First-principles data

HgPb2I3Cl (Cm, monoclinic) by DFT-PBEsol => mean electronic relative permittivity 4.993, long-wavelength refractive index (mean over directions) 2.235
LiSnGaF6 (P312, trigonal) by DFT-HSE06 (remark: doubtful: it includes the strain energy of another functional's geometry) => energy of formation -2.68 eV per atom
Sr2RhZn (Amm2, orthorhombic) by DFT-PBEsol => bulk modulus 34 GPa
BiSbTe (C2/m, monoclinic), 1 GPa by rVV10 => volume 34.6 Å³ per atom
Nb3In (Cmcm, orthorhombic) by DFT-PBEsol => electron-phonon coupling constant λ 0.437, electrons' mean free path at 300 K 3.801 nm
Zn2HfO4 (C2/m) by DFT-PBEsol (remark: without LO-TO splitting) => top optical phonon 723 cm⁻¹
Sn2GeSi2 (R-3m, rhombohedral), biaxial ε∥ = -0.8%, (0001) plane by DFT (LDA) => density of states within about 0.2 eV of the Fermi level 0.149 states/eV per atom, energy relative to the unstrained cell 1.222 meV/atom, mean in-plane stress, positive in tension -1.040 GPa
Sn7S3Se4 (R3m, rhombohedral), keeping the Pb7S3Se4 lattice by DFT-PBEsol (remark: doubtful) => mean distance to the nearest neighbour 2.990 Å